DFT results

transition-state theory with Eckart tunneling on ωB97M-V//ωB97X-D3(BJ) predicts that the gas-phase reaction between SiH(CH3)3 and OH yielding Si(CH3)3 and H2O by abstraction (remark: overstated, as the saddle lies below the reactants) has a log₁₀ reaction probability per collision (100 °C, high-pressure limit) of -1.3, a log₁₀ reaction probability per collision (200 °C, high-pressure limit) of -1.5, a log₁₀ reaction probability per collision (300 °C, high-pressure limit) of -1.6 and a log₁₀ reaction probability per collision (400 °C, high-pressure limit) of -1.7.

transition-state theory on ωB97M-V//r²SCAN+rVV10 gives the reaction O-H* + Hf(NMe2)4 → O-Hf(NMe2)3* + HNMe2 (Hf(NMe2)4 = tetrakis(dimethylamido)hafnium) at a full inhibitor layer of bis(dimethylamino)dimethylsilane (bound by SiMe2(NMe2)2 + H* → SiC4H12N* + C2H7N; 1.8 per nm²), less one molecule per cell, on amorphous Al2O3 surface with an OH density of 7.2 nm⁻² (A = 1.11 nm², P = 10 Pa) (remark: not checked against measurements; one patch of a glass that a learned potential made; the slab has a lower form; with estimated vibrations) a log10 of the probability of reaction per gas-surface collision at 250 °C of 0.0.

transition-state theory with Eckart tunneling on ωB97M-V//ωB97X-D3(BJ) gives the protonolysis reaction TiI4(g) + H2O2(g) → Ti(OOH)I3(g) + HI(g) (remark: this method missed its lab check on rates) a log₁₀ reaction probability per collision (100 °C, high-pressure limit) of -6.3, a log₁₀ reaction probability per collision (200 °C, high-pressure limit) of -6.0, a log₁₀ reaction probability per collision (300 °C, high-pressure limit) of -5.8 and a log₁₀ reaction probability per collision (400 °C, high-pressure limit) of -5.6.

transition-state theory with Eckart tunneling on ωB97M-V//ωB97X-D3(BJ) predicts that the gas-phase oxidative addition NbCp(CO)3 + NH3 → NbH(NH2)Cp(CO)3 (remark: this method missed its lab check on rates; may be far slower at low pressure) has a log₁₀ reaction probability per collision (100 °C, high-pressure limit) of -9.2, a log₁₀ reaction probability per collision (200 °C, high-pressure limit) of -8.3, a log₁₀ reaction probability per collision (300 °C, high-pressure limit) of -7.7 and a log₁₀ reaction probability per collision (400 °C, high-pressure limit) of -7.2.

transition-state theory with Eckart tunneling on ωB97M-V//ωB97X-D3(BJ) predicts that the gas-phase protolysis CoCp(CO)2 + HCl → CoCl(CO)2 + CpH (remark: this method missed its lab check on rates; needs a change of spin, so may be far slower) has a triplet-channel log_10(reaction probability per collision) at 100 °C and p → ∞ of -10.6, a triplet-channel log_10(reaction probability per collision) at 200 °C and p → ∞ of -9.0, a triplet-channel log_10(reaction probability per collision) at 300 °C and p → ∞ of -7.9 and a triplet-channel log_10(reaction probability per collision) at 400 °C and p → ∞ of -7.2.

transition-state theory on optB88-vdW//r²SCAN+rVV10 gives the reaction RuO4 → RuO3* + O* at a full inhibitor layer of N,N-dimethylaniline (bound by PhNMe2 → C8H10N* + ½ H2; 1.9 per nm²) on clean Ru(0001) surface (A = 1.57 nm², P = 10 Pa) (remark: not checked against measurements; from a constrained structure, not a true saddle; other bonds change too; the inhibitors move aside, over an unknown barrier; with estimated vibrations) a log10 of the probability of reaction per gas-surface collision at 250 °C of 0.0.

transition-state theory with Eckart tunneling on ωB97M-V//ωB97X-D3(BJ) predicts that the gas-phase reaction Hf(CH3O)3Cp + Si(NH2)4 → Hf(NHSi(NH2)3)(CH3O)2Cp + CH3OH (second reactant: a molecular model of an amino group; surface modeled: silicon nitride) (remark: not checked against measurements; another of the model's groups binds in the highest saddle, which may lie too low; overstated, as the saddle lies below the reactants) has a log₁₀ reaction probability per collision (100 °C, high-pressure limit) of -7.6, a log₁₀ reaction probability per collision (200 °C, high-pressure limit) of -7.6, a log₁₀ reaction probability per collision (300 °C, high-pressure limit) of -7.5 and a log₁₀ reaction probability per collision (400 °C, high-pressure limit) of -7.4.

transition-state theory with Eckart tunneling on ωB97M-V//ωB97X-D3(BJ) gives the gas-phase addition pathway from MoOF4 + N2H4 to Mo(NH2NH)(OH)F4 (remark: not checked against measurements; may be far slower at low pressure) a log₁₀ reaction probability per collision (100 °C, high-pressure limit) of -14.5, a log₁₀ reaction probability per collision (200 °C, high-pressure limit) of -12.9, a log₁₀ reaction probability per collision (300 °C, high-pressure limit) of -11.7 and a log₁₀ reaction probability per collision (400 °C, high-pressure limit) of -10.8.